DFT results

Sr$_{La}$ in La$_{2}$O$_{2}$(O$_{2}$) [C2/m] was studied in the study of a defect (r²SCAN, along one configuration coordinate), where its defect luminescence FWHM at room temperature equals 0.81 eV and its defect electron-phonon coupling strength (Huang-Rhys S) equals 12.9.